## ZrGeO4 [I41/a], (001) surface, 5.3 Å film
HSE06@PBE results
calculated minimum direct band gap: 5.819 eV

## R-niobium pentoxide
RPBE results
calculated minimum direct band gap: 2.804 eV
expt.: Nb2O5 (orthorhombic, Pbam): band gap = 3.5 eV

## (11-20) Cd3SSeTe surface [P3m1], 4.3 Å thick layer
HSE06 results
calculated minimum direct band gap: 2.891 eV

## ordered Hf0.5Ti0.5S2 [P2/m]
optB88-vdW results
remark: doubtful: the gap is so narrow that the bands may be crossed or inverted
calculated minimum direct band gap: 0.327 eV